Simulation summary

crystal & space group & case & functional & remark & formation energy [eV] \\
\hline
Ca$_{2}$Pt$_{4}$NiGe$_{3}$ (calcium platinum nickel germanide) & P$\bar{4}$m2 & neutral Ca vacancy (V$_{\mathrm{Ca}}$), 30-atom supercell, elemental reference states & r2SCAN & - & 3.54 \\
InAl$_{4}$As$_{4}$Sb & R3m & neutral Cu interstitial (Cu$_{\mathrm{i}}$), 40-atom supercell, elemental reference states & r2SCAN+D4 & - & 1.85 \\
In7NP6 & Imm2 & neutral P-on-In antisite (site 4 of 4), 28-atom cell, from the pure elements & r2SCAN & - & 1.66 \\
SrMg$_{3}$SnN$_{4}$ (strontium magnesium tin nitride) & Cm & neutral N vacancy (V$_{\mathrm{N}}$) (site 3 of 4), 27-atom supercell, elemental reference states & PBEsol & - & 2.92 \\
intermetallic BaMg$_{2}$Ag$_{4}$ & I4/mmm & neutral Ba vacancy (V$_{\mathrm{Ba}}$), 28-atom supercell, elemental reference states & r2SCAN+D3(BJ) & - & 2.80 \\
Lu2Si2O7 & P21/c & neutral Si vacancy, 44-atom cell, from the pure elements & PBEsol & - & 15.80 \\
MgLa12In3 & P4/mmm & neutral La vacancy (site 1 of 5), 32-atom cell, from the pure elements & HSE06 & doubtful: it includes the strain energy of another functional's geometry & 0.70 \\
Ca$_{2}$FeSbO$_{6}$ & P2$_{1}$/c & neutral He interstitial (He$_{\mathrm{i}}$), 40-atom supercell, elemental reference states & r2SCAN+rVV10 & not the ground state; doubtful: it includes the strain energy of another functional's geometry & 1.67 \\